Task: estimate the a collision-limit estimate on CCSD(T)//PBE0-D3(BJ) with Lindemann falloff result for the gas-phase reaction Ni(dmap)2 → Ni(dmap) + dmap (dmap: 1-dimethylamino-2-propoxide) (remark: not checked against measurements; a ground state's spin is unsure; the program warned about an electronic state).
Answer: log10 of an upper bound on the rate constant in s⁻¹ (300 °C, in 100 Pa of N2) -21.8

Task: estimate the rev-vdW-DF2//r2SCAN+rVV10 result for H2O-adsorbed slab of hydroxylated tetragonal SrTiO3(001), SrO-ended, with 3.3/nm² OH bridging pairs of Sr and 3.3/nm² lattice OH (intact molecule, surface coverage 0.83 nm^-2) (remark: not checked against measurements; the real surface's reconstruction is left out; the surface is metastable, as it has a lower form).
Answer: adsorption energy (negative if bound) -0.83 eV